formula	system	functional	remark	core-level Ta 4f7/2 binding energy (from the Fermi level, calibrated to one measured line) [eV]	core-level Ta 4f7/2 binding-energy shift (relative to the substrate's own line) [eV]
bare Ta(110)	surface Ta atom (bonded to 10 Ta, and to As of the adsorbate; 0.1 Å above the adsorbate-free surface's top heavy atom) beside reacted AsH3 (split into As (on Ta) and 3 × H (on Ta)), coverage 0.81 per nm²	PBEsol ΔSCF on r2SCAN+rVV10 geometries	its lab check passed, but had no case like this; other products may be lower	22.06	0.49